Calculated properties

CaIrO3 (Pnma) by SevenNet-l3i5 (machine-learned potential) -> E_form -1.6 eV per atom
SnCu3 (Pm-3m) by MS-B86bl (remark: doubtful: it includes the strain energy of another functional's geometry) -> E_form 0.0 eV per atom; vs observed: SnCu3 (orthorhombic Cu3Ti type, Pmmn): formation enthalpy = -32.8 kJ/mol
CsRb2I3Br6 (C2/m) by HSE -> E_form -1.1 eV per atom
Pt5S4 (P2_1/c) by HSE (remark: doubtful: it includes the strain energy of another functional's geometry) -> E_form -0.4 eV per atom
In2AuPd8 (C2/m) by r²SCAN -> E_form -0.4 eV per atom
ScMo2Al4 (I4/mmm) by DFT-LDA -> E_form -0.4 eV per atom
NiPt4Fe4Mn (P4mm) by HSE (remark: not the ground state; doubtful: the cell isn't fully relaxed) -> E_form -0.5 eV per atom
Cd2OTe (I-42d) by r2SCAN+rVV10 -> E_form -0.8 eV per atom